Within r2SCAN+rVV10, triclinic C₃₄H₂₈O₂ [No. 2] is found to have an energy separation ΔE to the next valence band of 0.11 eV.

Within r2SCAN+rVV10, monoclinic AlSBr [No. 12] is found to have an energy separation ΔE to the next valence band of 0.07 eV.

Within r²SCAN, trigonal Tl₃Mg₂ZnF₉ [No. 164] is found to have an energy separation ΔE to the next valence band of 0.03 eV.

RbSrTmBr6 [P-31c] was studied in r2SCAN+rVV10, where its energy separation ΔE to the next valence band equals 0.00 eV.

monoclinic NH₄HCO₂ [No. 7] was studied in r2SCAN+rVV10, where its energy separation ΔE to the next valence band equals 0.07 eV.

tetragonal RbAg₂AsS₄ [No. 121] was studied in r2SCAN+rVV10, where its energy separation ΔE to the next valence band equals 0.98 eV.

Within r²SCAN, orthorhombic ZnTiN₂ [No. 33] is found to have an energy separation ΔE to the next valence band of 0.00 eV.

Within r2SCAN+rVV10, monoclinic NaRhCl₄ [No. 15] is found to have an energy separation ΔE to the next valence band of 0.00 eV.

Within r2SCAN+rVV10, orthorhombic K₂BeTe₂ [No. 72] is found to have an energy separation ΔE to the next valence band of 0.01 eV.

Cs4CdGe2O7 [P-1] was studied in r²SCAN, where its energy separation ΔE to the next valence band equals 0.31 eV.

Within r2SCAN+rVV10, tetragonal In₂Se₃ [No. 109] is found to have an energy separation ΔE to the next valence band of 0.00 eV.

Within r2SCAN+rVV10, rhombohedral K₂AgAsCl₆ [No. 148] is found to have an energy separation ΔE to the next valence band of 0.86 eV.

Within r2SCAN+rVV10, orthorhombic AlAsS₄ [No. 16] is found to have an energy separation ΔE to the next valence band of 0.37 eV.

alpha-BiNbO₄ was studied in r²SCAN, where its energy separation ΔE to the next valence band equals 0.00 eV.

Within r2SCAN+rVV10, monoclinic Na₈Sb₂S [No. 12] is found to have an energy separation ΔE to the next valence band of 0.15 eV.

Within r²SCAN, monoclinic YBiO₄ [No. 15] is found to have an energy separation ΔE to the next valence band of 0.15 eV.

Within r2SCAN+rVV10, monoclinic AgAlTeSe [No. 9] is found to have an energy separation ΔE to the next valence band of 0.21 eV.

Within r²SCAN, rhombohedral Tl₂ScInO₆ [No. 146] is found to have an energy separation ΔE to the next valence band of 0.00 eV.

C11H9Cl2N3O [P-1] was studied in r2SCAN+rVV10, where its energy separation ΔE to the next valence band equals 0.07 eV.

Within r2SCAN+rVV10, Cs5CuBi2 [R-3m] is found to have an energy separation ΔE to the next valence band of 0.22 eV.

orthorhombic NaAl₅Ti₂O₁₂ [No. 55] was studied in r²SCAN, where its energy separation ΔE to the next valence band equals 0.00 eV.

Within r²SCAN, rhombohedral KLi₂Cu₃As₂ [No. 166] is found to have an energy separation ΔE to the next valence band of 0.00 eV.

C12H36AlCl3O6S6 [R-3] was studied in r2SCAN+rVV10, where its energy separation ΔE to the next valence band equals 0.00 eV.

Within r²SCAN, orthorhombic CaMgS₂ [No. 63] is found to have an energy separation ΔE to the next valence band of 0.05 eV.

monoclinic CuInZrS₃ [No. 11] was studied in r²SCAN, where its energy separation ΔE to the next valence band equals 0.07 eV.

Within r²SCAN, rhombohedral SrTiF₆ [No. 166] is found to have an energy separation ΔE to the next valence band of 0.45 eV.

Na2LaScTe4 [P2/m] was studied in r2SCAN+rVV10, where its energy separation ΔE to the next valence band equals 0.00 eV.

Within r²SCAN, cubic MoSeBr [No. 216] is found to have an energy separation ΔE to the next valence band of 0.00 eV.

12R-PbI₂ [No. 166] was studied in r2SCAN+rVV10, where its energy separation ΔE to the next valence band equals 0.26 eV.

K3GaSe3 [C2/m] was studied in r2SCAN+rVV10, where its energy separation ΔE to the next valence band equals 0.09 eV.

monoclinic PbTiSiO₅ [No. 15] was studied in r²SCAN, where its energy separation ΔE to the next valence band equals 0.98 eV.

orthorhombic KTl [No. 64] was studied in r²SCAN, where its energy separation ΔE to the next valence band equals 0.00 eV.